Computed values

Compound	Space group	Method	Result
SrB<sub>4</sub>S<sub>7</sub>	Pmn2<sub>1</sub>, no. 31	r²SCAN	√⟨u²⟩ per Cartesian component for Sr at 0 K 0.049 Å; √⟨u²⟩ per Cartesian component for B at 0 K 0.057 Å; √⟨u²⟩ per Cartesian component for S at 0 K 0.047 Å
Ag2ReCl6	R-3	r2SCAN+rVV10	√⟨u²⟩ per Cartesian component for Ag at 0 K 0.067 Å; √⟨u²⟩ per Cartesian component for Re at 0 K 0.036 Å; √⟨u²⟩ per Cartesian component for Cl at 0 K 0.061 Å
Sr<sub>3</sub>Al<sub>2</sub>TiO<sub>9</sub>	P-3m1, no. 164	r²SCAN	√⟨u²⟩ per Cartesian component for Sr at 0 K 0.039 Å; √⟨u²⟩ per Cartesian component for Al at 0 K 0.044 Å; √⟨u²⟩ per Cartesian component for Ti at 0 K 0.041 Å; √⟨u²⟩ per Cartesian component for O at 0 K 0.057 Å
ScRh3C	Pm-3m	r²SCAN	√⟨u²⟩ per Cartesian component for Sc at 0 K 0.046 Å; √⟨u²⟩ per Cartesian component for Rh at 0 K 0.037 Å; √⟨u²⟩ per Cartesian component for C at 0 K 0.056 Å
MnHfSe<sub>4</sub>	P2/m, no. 10	r2SCAN+rVV10	√⟨u²⟩ per Cartesian component for Mn at 0 K 0.044 Å; √⟨u²⟩ per Cartesian component for Hf at 0 K 0.037 Å; √⟨u²⟩ per Cartesian component for Se at 0 K 0.042 Å
SrBON	P2<sub>1</sub>/c, no. 14	r²SCAN	√⟨u²⟩ per Cartesian component for Sr at 0 K 0.040 Å; √⟨u²⟩ per Cartesian component for B at 0 K 0.052 Å; √⟨u²⟩ per Cartesian component for O at 0 K 0.059 Å; √⟨u²⟩ per Cartesian component for N at 0 K 0.056 Å
dysprosium oxyfluoride (DyOF)	R-3m, no. 166	r²SCAN	√⟨u²⟩ per Cartesian component for Dy at 0 K 0.029 Å; √⟨u²⟩ per Cartesian component for O at 0 K 0.052 Å; √⟨u²⟩ per Cartesian component for F at 0 K 0.058 Å
calcium cyanamide (CaCN<sub>2</sub>)	R-3m, no. 166	r²SCAN	√⟨u²⟩ per Cartesian component for Ca at 0 K 0.050 Å; √⟨u²⟩ per Cartesian component for C at 0 K 0.059 Å; √⟨u²⟩ per Cartesian component for N at 0 K 0.065 Å
Chinese purple (BaCuSi<sub>2</sub>O<sub>6</sub>)	I4<sub>1</sub>/acd, no. 142	r²SCAN	√⟨u²⟩ per Cartesian component for Ba at 0 K 0.040 Å; √⟨u²⟩ per Cartesian component for Cu at 0 K 0.041 Å; √⟨u²⟩ per Cartesian component for Si at 0 K 0.043 Å; √⟨u²⟩ per Cartesian component for O at 0 K 0.061 Å
2H-niobium disulfide	P6<sub>3</sub>/mmc, no. 194	r2SCAN+rVV10	√⟨u²⟩ per Cartesian component for Nb at 0 K 0.036 Å; √⟨u²⟩ per Cartesian component for S at 0 K 0.048 Å
La3Ga5O12	Ia-3d	r²SCAN	√⟨u²⟩ per Cartesian component for La at 0 K 0.032 Å; √⟨u²⟩ per Cartesian component for Ga at 0 K 0.036 Å; √⟨u²⟩ per Cartesian component for O at 0 K 0.054 Å
lead bismuth niobate (PbBi<sub>2</sub>Nb<sub>2</sub>O<sub>9</sub>)	Cmc2<sub>1</sub>, no. 36	r²SCAN	√⟨u²⟩ per Cartesian component for Pb at 0 K 0.036 Å; √⟨u²⟩ per Cartesian component for Bi at 0 K 0.034 Å; √⟨u²⟩ per Cartesian component for Nb at 0 K 0.033 Å; √⟨u²⟩ per Cartesian component for O at 0 K 0.061 Å
MgPtTeO6	P42nm	r²SCAN	√⟨u²⟩ per Cartesian component for Mg at 0 K 0.047 Å; √⟨u²⟩ per Cartesian component for Pt at 0 K 0.024 Å; √⟨u²⟩ per Cartesian component for Te at 0 K 0.026 Å; √⟨u²⟩ per Cartesian component for O at 0 K 0.053 Å
SrGaAlTe4	P4/nbm	r2SCAN+rVV10	√⟨u²⟩ per Cartesian component for Sr at 0 K 0.050 Å; √⟨u²⟩ per Cartesian component for Ga at 0 K 0.046 Å; √⟨u²⟩ per Cartesian component for Al at 0 K 0.055 Å; √⟨u²⟩ per Cartesian component for Te at 0 K 0.042 Å
Y5ScN6	C2/m	r²SCAN	√⟨u²⟩ per Cartesian component for Y at 0 K 0.033 Å; √⟨u²⟩ per Cartesian component for Sc at 0 K 0.045 Å; √⟨u²⟩ per Cartesian component for N at 0 K 0.057 Å
Rb2MnU3O11	R-3c	r2SCAN+U	√⟨u²⟩ per Cartesian component for Rb at 0 K 0.046 Å; √⟨u²⟩ per Cartesian component for Mn at 0 K 0.046 Å; √⟨u²⟩ per Cartesian component for U at 0 K 0.026 Å; √⟨u²⟩ per Cartesian component for O at 0 K 0.061 Å
ZrNb<sub>3</sub>O<sub>6</sub>	R-3, no. 148	r²SCAN	√⟨u²⟩ per Cartesian component for Zr at 0 K 0.032 Å; √⟨u²⟩ per Cartesian component for Nb at 0 K 0.030 Å; √⟨u²⟩ per Cartesian component for O at 0 K 0.054 Å
alpha-trimanganese tetraoxide	-	r2SCAN+U	√⟨u²⟩ per Cartesian component for Mn at 0 K 0.041 Å; √⟨u²⟩ per Cartesian component for O at 0 K 0.055 Å
Na4OI2	I4/mmm	r²SCAN	√⟨u²⟩ per Cartesian component for Na at 0 K 0.073 Å; √⟨u²⟩ per Cartesian component for O at 0 K 0.064 Å; √⟨u²⟩ per Cartesian component for I at 0 K 0.048 Å
MnTiO<sub>4</sub>	P2<sub>1</sub>/c, no. 14	r2SCAN+U	√⟨u²⟩ per Cartesian component for Mn at 0 K 0.034 Å; √⟨u²⟩ per Cartesian component for Ti at 0 K 0.041 Å; √⟨u²⟩ per Cartesian component for O at 0 K 0.052 Å
Cs<sub>2</sub>GaSb<sub>2</sub>	Pnma, no. 62	r2SCAN+rVV10	√⟨u²⟩ per Cartesian component for Cs at 0 K 0.054 Å; √⟨u²⟩ per Cartesian component for Ga at 0 K 0.049 Å; √⟨u²⟩ per Cartesian component for Sb at 0 K 0.046 Å
CsNaPH	P3m1	r2SCAN+rVV10	√⟨u²⟩ per Cartesian component for Cs at 0 K 0.052 Å; √⟨u²⟩ per Cartesian component for Na at 0 K 0.077 Å; √⟨u²⟩ per Cartesian component for P at 0 K 0.067 Å; √⟨u²⟩ per Cartesian component for H at 0 K 0.182 Å
Ba<sub>3</sub>Sr<sub>2</sub>CaO<sub>6</sub>	C2/m, no. 12	r²SCAN	√⟨u²⟩ per Cartesian component for Ba at 0 K 0.038 Å; √⟨u²⟩ per Cartesian component for Sr at 0 K 0.040 Å; √⟨u²⟩ per Cartesian component for Ca at 0 K 0.051 Å; √⟨u²⟩ per Cartesian component for O at 0 K 0.067 Å
Cu<sub>4</sub>MnSi<sub>2</sub>S<sub>7</sub>	C2, no. 5	r²SCAN	√⟨u²⟩ per Cartesian component for Cu at 0 K 0.053 Å; √⟨u²⟩ per Cartesian component for Mn at 0 K 0.052 Å; √⟨u²⟩ per Cartesian component for Si at 0 K 0.048 Å; √⟨u²⟩ per Cartesian component for S at 0 K 0.050 Å
BaSrSn	Pnma, no. 62	r²SCAN	√⟨u²⟩ per Cartesian component for Ba at 0 K 0.047 Å; √⟨u²⟩ per Cartesian component for Sr at 0 K 0.048 Å; √⟨u²⟩ per Cartesian component for Sn at 0 K 0.044 Å
tetragonal Eu1 Mo2 O8 Tl1	P4/nnc, No. 126	r²SCAN	√⟨u²⟩ per Cartesian component for Tl at 0 K 0.049 Å; √⟨u²⟩ per Cartesian component for Eu at 0 K 0.033 Å; √⟨u²⟩ per Cartesian component for Mo at 0 K 0.036 Å; √⟨u²⟩ per Cartesian component for O at 0 K 0.064 Å
Sr<sub>3</sub>SF<sub>3</sub>	R-3, no. 148	r²SCAN	√⟨u²⟩ per Cartesian component for Sr at 0 K 0.042 Å; √⟨u²⟩ per Cartesian component for S at 0 K 0.053 Å; √⟨u²⟩ per Cartesian component for F at 0 K 0.066 Å
diindium pentatelluride (In<sub>2</sub>Te<sub>5</sub>)	I4/m, no. 87	r2SCAN+rVV10	√⟨u²⟩ per Cartesian component for In at 0 K 0.044 Å; √⟨u²⟩ per Cartesian component for Te at 0 K 0.043 Å
α-PbAlO(BO<sub>3</sub>)	-	r²SCAN	√⟨u²⟩ per Cartesian component for Pb at 0 K 0.032 Å; √⟨u²⟩ per Cartesian component for Al at 0 K 0.045 Å; √⟨u²⟩ per Cartesian component for B at 0 K 0.051 Å; √⟨u²⟩ per Cartesian component for O at 0 K 0.053 Å
europium hydride bromide (EuHBr)	P4/nmm, no. 129	r²SCAN	√⟨u²⟩ per Cartesian component for Eu at 0 K 0.039 Å; √⟨u²⟩ per Cartesian component for H at 0 K 0.141 Å; √⟨u²⟩ per Cartesian component for Br at 0 K 0.048 Å
CaInF<sub>5</sub>	C2/c, no. 15	r²SCAN	√⟨u²⟩ per Cartesian component for Ca at 0 K 0.049 Å; √⟨u²⟩ per Cartesian component for In at 0 K 0.035 Å; √⟨u²⟩ per Cartesian component for F at 0 K 0.075 Å
MgVO<sub>2</sub>	Fd-3m, no. 227	r2SCAN+U	√⟨u²⟩ per Cartesian component for Mg at 0 K 0.047 Å; √⟨u²⟩ per Cartesian component for V at 0 K 0.037 Å; √⟨u²⟩ per Cartesian component for O at 0 K 0.051 Å